Compound; Symmetry; System; Theory; Density of states within about 0.2 eV of the Fermi energy [states/eV per atom]; Mean Fermi velocity ⟨vF⟩ [10⁵ m/s]; DOS spin polarization near EF [%]; Maximum local spin moment [μ_B]; E_MAE (easy axis > 0) [meV per atom]; MAE density (easy axis if positive) [MJ/m³]; measured
manganese disulphide; P3̄m1; +3.6% (0001) biaxial strain, out-of-plane dimension fixed; rev-vdW-DF2; 0.433; 2.050; -66.61; 2.894; -0.008; -0.071; unstrained MnS2 (Pa-3): ordered moment 5 μB (for Mn, 4.2 K)